Computed values

Task: estimate the BEEF-vdW result for titanium incorporated on the vanadium sublattice (site 4 of 7) in V$_{15}$W (Cmmm, #65) (x_Ti = 3.33%).
Answer: DOS near E$_F$ (about ±0.4 eV) 1.651 states/eV per atom

Task: estimate the DFT (r2SCAN) result for a thin film exposing the (100) face of TiRhSi (t ≈ 12 Å, outermost Ti atoms replaced with Nb).
Answer: total magnetic moment per atom 0.1 μ_B/atom

Q: What does r²SCAN+SOC give for the (110) surface of TaMo8 (I4/mmm) (6.7 Å film)?
A: The work function Φ is 4.7 eV.

Task: estimate the vdW-DF2 result for Ta substituting for V (site 3 of 3) in V10Si6C (P-31m) (1 in 20).
Answer: DOS near E$_F$ (about ±0.4 eV) 0.714 states/eV per atom

Q: What does hybrid DFT (HSE06) give for a neutral At-on-Te antisite in Rb2TeAt6 (I4/m) (36-atom cell)?
A: The calculated HOMO-LUMO energy gap ΔE$_{HL}$ is 0.719 eV, the total spin moment m$_s$ of the cell is 1 μ_B and the maximum site-projected spin moment is 0.303 μ_B.

Q: What does DFT (PBEsol) give for ordered In$_{0.5}$Al$_{0.5}$As$_{0.625}$P$_{0.125}$Sb$_{0.25}$ (P1, #1)?
A: The mean atomic volume is 26 Å3/atom.

Task: estimate the hybrid DFT (HSE06) result for Nb$_3$W (R$\bar{3}$m, #166).
Answer: DOS near E$_F$ (about ±0.2 eV) 0.943 states/eV per atom and Fermi-surface average of v$_F$ 6.700 10⁵ m/s

Task: estimate the DFT (PBEsol) result for SrAl2TiO6 (C2/c).
Answer: unit-cell edge length a 8.661 Å, b lattice parameter 11.03 Å, c lattice constant 6.126 Å, mass density 3.596 g/cm³, average nearest-neighbour interatomic distance 1.884 Å and conventional unit-cell parameter β 115.7 deg

Q: What does hybrid DFT (HSE06) give for Zr$_4$SnPN$_2$(11$\bar{2}$0) (P$\bar{6}$m2, #187) (film thickness 6.7 Å)?
A: The work function Φ is 3.4 eV.

Task: estimate the DFT (PBEsol) result for Ba4ZrTa2RuO12 (R-3m) (remark: doubtful).
Answer: hole effective mass m$_h$* harmonically averaged over directions 7.268 m0

Task: estimate the DFT (PBEsol) result for a neutral La vacancy (next to 2 As, 3 S and 1 Se) in La6As2SeS3 (C2/m) (36-atom cell, from the pure elements).
Answer: formation energy 3.5 eV

Task: estimate the TM result for KBiTe$_2$(11$\bar{2}$0) (R$\bar{3}$m, #166) (film thickness 4.5 Å).
Answer: ionization energy 4.5 eV

Task: estimate the HSE12 result for ordered PbS$_{0.5}$Se$_{0.25}$Te$_{0.25}$(10$\bar{1}$0) (R$\bar{3}$m, #166) (film thickness 5.0 Å).
Answer: calculated VBM–CBM gap 1.6 eV

Task: estimate the OFR2 result for Ag substituting for Mo in Nb2TiMoC4 (I-4m2) (1 in 4) (remark: doubtful: it includes the strain energy of another functional's geometry).
Answer: substitution energy 4.6 eV

Task: estimate the hybrid DFT (HSE06) result for Ti$_3$Pd$_2$PtIn$_3$ (P$\bar{6}$2m, #189).
Answer: bulk modulus 132 GPa

Task: estimate the MACE-MPA-0 (machine-learned potential) result for Pt$_3$Ni$_5$(110) (P4/mmm, #123) (film thickness 9.4 Å).
Answer: E$_{surf}$ 2.1 J/m²